## ε-SnAg$_3$ in #59
r²SCAN results
density of electronic states g(E) within roughly 0.2 eV on either side of the Fermi level: 0.256 states/eV per atom

## TaTiLaO$_6$ in #149, (11$\bar{2}$0) slab, 10.5 Å film
optB86b-vdW results
ionisation energy: 6.90 eV